First-principles data

Crystal, Symmetry, Functional, Magnitude of the K quadrupole coupling constant [MHz], Highest ν_NQR(K) [MHz], Main component Vzz of the EFG tensor at Cu [×10²¹ V/m²], (Vxx − Vyy)/Vzz at the Cu site, Magnitude of the Cu quadrupole coupling constant [MHz], Highest ν_NQR(Cu) [MHz]
CsK2CuO2, I4/mmm, r2SCAN, 8.59, 4.30, -10.1, 0.00, 53.7, 26.9